DFT results

[rev-vdW-DF2//r2SCAN+rVV10] non-crystalline SiO2 with 4.1 surface OH groups per square nanometer, reaction O-H* + HfCpCl3 → O-HfCl3* + CpH (HfCpCl3 = trichloro(cyclopentadienyl)hafnium) at a full inhibitor layer of (dimethylamino)trimethylsilane (bound by SiMe3(NMe2) + H* → SiC3H9* + C2H7N; 2.8 per nm²), less one molecule per cell,, supercell area of 1.45 nm² (remark: not checked against measurements; one patch of a glass that a learned potential made; the slab has a lower form): transition-state energy (relative to the separated reactants) = 0.80 eV, activation barrier (from the adsorbed state) = 1.48 eV, shift of the transition-state energy by the inhibitor (inhibited less uninhibited surface, each at its best site) = 0.63 eV, reaction energy (from the separated reactants to the adsorbed products) = -0.35 eV, reaction energy (from the separated reactants to the separated products) = 0.05 eV
[rev-vdW-DF2//r2SCAN+rVV10] non-crystalline Al2O3 with 7.2 surface OH groups per square nanometer, reaction MoCl5 → MoCl4* + Cl* at a full inhibitor layer of butanoic acid (bound by nPrCOOH + OH* → C4H7O2* + H2O; 4.5 per nm²), supercell area of 1.11 nm² (remark: not checked against measurements; from a constrained structure, not a true saddle; one patch of a glass that a learned potential made; the slab has a lower form): transition-state energy (relative to the separated reactants) = 2.75 eV, activation barrier (from the adsorbed state) = 3.27 eV, shift of the transition-state energy by the inhibitor (inhibited less uninhibited surface, each at its best site) = 4.17 eV
[ωB97M-V//r2SCAN+rVV10] amorphous Si3N4 with 4.3 NH2 and 4.3 NH per nm², reaction [C4H11O3Si]* + Ru(tmm)(CO)3 → [C4H11O3Si]Ru(tmm)(CO)2* + CO (Ru(tmm)(CO)3 = tricarbonyl(trimethylenemethane)ruthenium) at a full inhibitor layer of butyltrihydroxysilane (bound by Si(nBu)(OH)3 + NH2* → SiC4H11O3* + NH3; 3.4 per nm²), less one molecule per cell,, 1.16 nm² cell (remark: not checked against measurements; its edge-sharing tetrahedra may be unusually reactive; one patch of a glass that a learned potential made; the reference layer relaxed to a lower form; the slab has a lower form): transition-state energy (relative to the separated reactants) = 0.99 eV, activation barrier (from the adsorbed state) = 1.79 eV, reaction energy (from the separated reactants to the adsorbed products) = 0.59 eV, reaction energy (from the separated reactants to the separated products) = 0.61 eV